Calculated properties

Au2Ga2SeS3 (Cm); DFT-HSE06; volume per atom 25.1 Å3/atom